First-principles data

Ca3Pd4Al4 (I-43m) | r²SCAN | permittivity at 633 nm (ε1): -11 | permittivity at 633 nm (ε2): 16
Er2Zn17 (R-3m) | r²SCAN | permittivity at 633 nm (ε1): -0.92 | permittivity at 633 nm (ε2): 28
Sc3Mg2Rh (Cmmm) | r²SCAN | permittivity at 633 nm (ε1): -5.7 | permittivity at 633 nm (ε2): 16
CaCu2ZnAl (Imm2) | r²SCAN | permittivity at 633 nm (ε1): -16 | permittivity at 633 nm (ε2): 12
Ag6InAl (P4/mmm) | r²SCAN | permittivity at 633 nm (ε1): -20 | permittivity at 633 nm (ε2): 9.2
NiV2Se4S2 (C2/m) | r2SCAN+rVV10 | permittivity at 633 nm (ε1): 10 | permittivity at 633 nm (ε2): 14
YbCr2Si2 (I4/mmm) | r²SCAN | permittivity at 633 nm (ε1): 6.7 | permittivity at 633 nm (ε2): 19
YNiSi (P-6m2) | r²SCAN | permittivity at 633 nm (ε1): -8.3 | permittivity at 633 nm (ε2): 12